DFT results

FeMnNi4Pd2 (space group P-4m2) / r2SCAN meta-GGA / near-Fermi-level density of states (DOS, window half-width ≈ 0.2 eV): 0.505 states/eV per atom / near-EF spin polarization: -45.91 % / highest spin magnetic moment among all atomic sites: 3.884 Bohr magnetons